DFT results

- Mo3Fe4Si4 (Immm): r2SCAN meta-GGA theoretical density 7.19 g/cm³, atomization energy per atom 5.08 eV per atom, electronic DOS g(EF) 0.455 per eV per atom
- Mn2SnBi (No. 62): r2SCAN meta-GGA theoretical density 8.07 g/cm³, atomization energy per atom 3.01 eV per atom, electronic DOS g(EF) 0.33 per eV per atom